Task: estimate the r²SCAN+rVV10 result for a gain peak (mostly the rock of CH3 bonded to N) in the infrared difference spectrum (after less before, reacting groups only, field normal to the surface, 20 cm-1 line width) of the step O-H* + SiMe2(NMe2)2 → O-SiMe2(NMe2)* + HNMe2 on hydroxylated monoclinic HfO2(-111), with 2.3 terminal OH and 2.3 bridging OH per nm² (1.3 nm² cell) (remark: not checked against measurements; the product may have lower forms).
Answer: height-matched single-line IR intensity gained per simulation cell 1.1 km/mol